Computed values

## ZrNb₅Au₂ (#115)
OFR2 results
ΔH_f: -0.17 eV atom⁻¹